r2SCAN + spin-orbit coupling gives free holes in tetradymite-type Sb₂Te₂Se (remark: The undoped crystal's own electrons and holes change the coefficient by 10 μV/K or more up to 10¹⁸ per cm³ at 300 K, up to 10¹⁹ at 600 K and up to 10²⁰ at 900 K, and the second set's often at heavier doping and lower temperature too. Those values hang on the gap, and on giving electrons and holes the same relaxation time. r2SCAN usually makes a gap too narrow. HSE06 gives these bands a gap of 0.03 eV) a thermoelectric power (TEP) at 900 K with doping of 1e+18 per cubic centimetre of 30 uV/K. HSE06 + spin-orbit coupling predicts that conduction electrons in warwickite-type MgScO(BO₃) has a thermoelectric power (TEP) at 900 K with doping of 1e+18 per cubic centimetre of -729 uV/K, a thermoelectric power (TEP) at 900 K with doping of 1e+19 per cubic centimetre of -530 uV/K, a thermoelectric power (TEP) at 900 K with doping of 1e+20 per cubic centimetre of -332 uV/K and a thermoelectric power (TEP) at 900 K with doping of 1e+21 per cubic centimetre of -136 uV/K. HSE06 + spin-orbit coupling predicts that free holes in monoclinic GeAsSe (C2/m, no. 12) has a thermoelectric power (TEP) at 900 K with doping of 1e+18 per cubic centimetre of 573 uV/K, a thermoelectric power (TEP) at 900 K with doping of 1e+19 per cubic centimetre of 458 uV/K, a thermoelectric power (TEP) at 900 K with doping of 1e+20 per cubic centimetre of 265 uV/K and a thermoelectric power (TEP) at 900 K with doping of 1e+21 per cubic centimetre of 98 uV/K. HSE06 + spin-orbit coupling gives free holes in rhombohedral SnS₂ (tin(IV) sulfide) (R3̄m, no. 166) a thermoelectric power (TEP) at 900 K with doping of 1e+18 per cubic centimetre of 855 uV/K, a thermoelectric power (TEP) at 900 K with doping of 1e+19 per cubic centimetre of 656 uV/K, a thermoelectric power (TEP) at 900 K with doping of 1e+20 per cubic centimetre of 458 uV/K and a thermoelectric power (TEP) at 900 K with doping of 1e+21 per cubic centimetre of 264 uV/K. HSE06 + spin-orbit coupling gives holes in C4H14Li2O12P4 (C2/c) a thermoelectric power (TEP) at 900 K with doping of 1e+18 per cubic centimetre of 789 uV/K, a thermoelectric power (TEP) at 900 K with doping of 1e+19 per cubic centimetre of 590 uV/K, a thermoelectric power (TEP) at 900 K with doping of 1e+20 per cubic centimetre of 392 uV/K and a thermoelectric power (TEP) at 900 K with doping of 1e+21 per cubic centimetre of 192 uV/K. r2SCAN + spin-orbit coupling predicts that conduction electrons in tetradymite (Bi₂Te₂S) (remark: The undoped crystal's own electrons and holes change the coefficient by 10 μV/K or more up to 10¹⁸ per cm³ at 300 K, up to 10¹⁹ at 600 K and up to 10¹⁹ at 900 K, and the second set's often at heavier doping and lower temperature too. Those values hang on the gap, and on giving electrons and holes the same relaxation time. r2SCAN usually makes a gap too narrow. HSE06 gives these bands a gap of 0.18 eV) has a thermoelectric power (TEP) at 900 K with doping of 1e+18 per cubic centimetre of -38 uV/K. r2SCAN + spin-orbit coupling predicts that conduction electrons in tetragonal Ba₅Bi₂OSe (P4/mmm, no. 123) (remark: The undoped crystal's own electrons and holes change the coefficient by 10 μV/K or more up to 10¹⁸ per cm³ at 600 K and up to 10¹⁹ at 900 K, and the second set's often at heavier doping and lower temperature too. Those values, of which some even have their sign reversed, hang on the gap, and on giving electrons and holes the same relaxation time. r2SCAN usually makes a gap too narrow. HSE06 gives these bands a gap of 0.44 eV) has a thermoelectric power (TEP) at 900 K with doping of 1e+18 per cubic centimetre of 25 uV/K. HSE06 gives conduction electrons in tetragonal Y₄Si₂O₇S₃ (I4₁/amd, no. 141) a thermoelectric power (TEP) at 900 K with doping of 1e+21 per cubic centimetre of -62 uV/K.